Calculated properties

Task: estimate the r²SCAN result for Ba3Ag3In [Cmcm].
Answer: interband ε2 (3 eV) 4.4 and interband ε2 (5 eV) 4.0

Q: What does r²SCAN give for trigonal Y2Sc3S4 [P-3m1, no. 164]?
A: The interband ε2 (3 eV) is 4.0 and the interband ε2 (5 eV) is 4.6.

Q: What does r2SCAN+rVV10 give for orthorhombic TeSeBr [Cmcm, no. 63]?
A: The interband ε2 (0.5 eV) is 0.08, the interband ε2 (0.75 eV) is 0.15, the interband ε2 (1 eV) is 0.26, the interband ε2 (1.25 eV) is 0.74, the interband ε2 (1.5 eV) is 1.7 and the interband ε2 (2 eV) is 3.3.

Q: What does r²SCAN give for cubic ZrTi3N4 [Pm-3m, no. 221]?
A: The interband ε2 (0.5 eV) is 22, the interband ε2 (0.75 eV) is 5.5, the interband ε2 (1 eV) is 3.6, the interband ε2 (1.25 eV) is 2.9, the interband ε2 (1.5 eV) is 1.4 and the interband ε2 (2 eV) is 1.3.

Task: estimate the r2SCAN+rVV10 result for monoclinic Sn4Bi [P21/c, no. 14].
Answer: interband ε2 (3 eV) 9.3 and interband ε2 (5 eV) 2.7

Q: What does r2SCAN+rVV10 give for trigonal Sb2Se [P-3m1, no. 164]?
A: The interband ε2 (3 eV) is 25 and the interband ε2 (5 eV) is 5.5.

Task: estimate the r²SCAN result for ScCo3C [Pm-3m].
Answer: interband ε2 (3 eV) 17 and interband ε2 (5 eV) 10

Q: What does r²SCAN give for tetragonal MoPd6Cu [P4/mmm, no. 123]?
A: The interband ε2 (3 eV) is 17 and the interband ε2 (5 eV) is 5.8.

Task: estimate the r²SCAN result for hexagonal TmRu3B2 [P6/mmm, no. 191].
Answer: interband ε2 (3 eV) 15 and interband ε2 (5 eV) 8.3

Task: estimate the r²SCAN result for CaTa4S8 [P63/mmc].
Answer: interband ε2 (3 eV) 6.6 and interband ε2 (5 eV) 8.0

Q: What does r²SCAN give for monoclinic Sr3Al2Si4 [C2/m, no. 12]?
A: The interband ε2 (3 eV) is 21 and the interband ε2 (5 eV) is 7.0.

Task: estimate the r²SCAN result for tetragonal MoCr2MnAl2 [P4mm, no. 99].
Answer: interband ε2 (3 eV) 19 and interband ε2 (5 eV) 9.5

Task: estimate the r²SCAN result for hexagonal Ni2PdCu6 [P-6m2, no. 187].
Answer: interband ε2 (3 eV) 9.4 and interband ε2 (5 eV) 6.9

Task: estimate the r²SCAN result for Mg3Zn3Al8 [Immm].
Answer: interband ε2 (3 eV) 11 and interband ε2 (5 eV) 1.8

Task: estimate the r²SCAN result for orthorhombic SrRhCu [Imma, no. 74].
Answer: interband ε2 (0.5 eV) 45, interband ε2 (0.75 eV) 38, interband ε2 (1 eV) 26, interband ε2 (1.25 eV) 27, interband ε2 (1.5 eV) 30 and interband ε2 (2 eV) 18

Task: estimate the r2SCAN+rVV10 result for tetragonal HfZrBi4 [I422, no. 97].
Answer: interband ε2 (3 eV) 22 and interband ε2 (5 eV) 10

Task: estimate the r²SCAN result for Ca5ScIn6 [Immm].
Answer: interband ε2 (3 eV) 9.2 and interband ε2 (5 eV) 5.4

Q: What does r²SCAN give for monoclinic Rh3Zn [C2/m, no. 12]?
A: The interband ε2 (0.5 eV) is 144, the interband ε2 (0.75 eV) is 95, the interband ε2 (1 eV) is 68, the interband ε2 (1.25 eV) is 57, the interband ε2 (1.5 eV) is 45 and the interband ε2 (2 eV) is 28.

Q: What does r²SCAN give for orthorhombic ZrAuAl2 [Cmcm, no. 63]?
A: The interband ε2 (3 eV) is 15 and the interband ε2 (5 eV) is 12.

Task: estimate the r²SCAN result for orthorhombic Pd6Ag5Te [Immm, no. 71].
Answer: interband ε2 (0.5 eV) 81, interband ε2 (0.75 eV) 58, interband ε2 (1 eV) 39, interband ε2 (1.25 eV) 27, interband ε2 (1.5 eV) 23 and interband ε2 (2 eV) 15

Task: estimate the r2SCAN+rVV10 result for CoTe2 [P63mc].
Answer: interband ε2 (3 eV) 11 and interband ε2 (5 eV) 4.9

Q: What does r²SCAN give for Sr4Pd3P [Pmm2]?
A: The interband ε2 (3 eV) is 10 and the interband ε2 (5 eV) is 4.3.

Task: estimate the r²SCAN result for orthorhombic Hf3Rh2PdGaAl2 [Amm2, no. 38].
Answer: interband ε2 (0.5 eV) 27, interband ε2 (0.75 eV) 16, interband ε2 (1 eV) 19, interband ε2 (1.25 eV) 32, interband ε2 (1.5 eV) 26 and interband ε2 (2 eV) 25

Task: estimate the r²SCAN result for tetragonal YNb2Co2 [I4/mmm, no. 139].
Answer: interband ε2 (3 eV) 23 and interband ε2 (5 eV) 11